| Compound | System | Method | Shortest interfacial C–Rh bond, adsorbate C to surface Rh [Å] | Adsorbate C–C bond length [Å] | C–H bond length in the adsorbate [Å] |
|---|---|---|---|---|---|
| CHC adsorbed on Rh(111) with an C precoverage of 4.0 nm⁻² | in-plane cell area 1.01 nm² | rev-vdW-DF2 | 1.89 | 1.34 | 1.09 |